Simulation summary

non-crystalline InGaZnO₄ formed by cooling at 270 kelvin per picosecond, Ga atom (neighbours O at 1.80, 1.83 and 1.90 Å; H at 1.64 Å; nearest metal Zn at 3.07 Å; 1.64 Å from the defect) at an O vacancy holding two H (charge +2; as one H on metal and a hydroxyl; the missing O was bonded to 2 Ga and 1 Zn; nearest metals Ga at 1.8 Å, Zn at 1.9 Å, Ga at 2.4 Å, In at 2.8 Å and Zn at 3.6 Å) by r²SCAN ΔSCF (remark: not checked against measurements; a learned potential made the glass; includes a lasting rearrangement of the glass; without the cell's charged background, about 0.2 eV higher per unit of positive charge) -> Ga 2p binding energy relative to the average for gallium in the defect-free film 0.31 eV
a-SiO₂ with a surface OH coverage of 4.1 per nm², reaction O-H* + Mo(NtBu)2(NMe2)2 → O-Mo(NtBu)2(NMe2)* + HNMe2 (Mo(NtBu)2(NMe2)2 = bis(tert-butylimido)bis(dimethylamido)molybdenum) at a full inhibitor layer of acetic acid (bound by AcOH + OH* → C2H3O2* + H2O; 3.4 per nm²), 1.45 nm² supercell, gas pressure 10 Pa by transition-state theory on r²SCAN+rVV10 (remark: not checked against measurements; an unconfirmed saddle; one patch of a glass that a learned potential made; the slab has a lower form; with estimated vibrations) -> Arrhenius activation energy at 250 °C, relative to the adsorbed state 0.54 eV, log10 of the attempt frequency for reaction from the adsorbed state in s⁻¹ at 250 °C 11.4, log10 of the first-order rate constant for reaction of the adsorbed species, in s⁻¹, at 250 °C 6.3, log10 of the reaction probability at 250 °C -7.7
pristine Ru(0001), ordered monolayer of the amine C6H7N (R-NH2 → RNH2*, R = phenyl), 3.97 molecules/nm², 2 per cell by optB88-vdW on rev-vdW-DF2 geometries (remark: not checked against measurements) -> monolayer formation energy per molecule from the uncoated substrate and the vapor (negative values favorable) -1.35 eV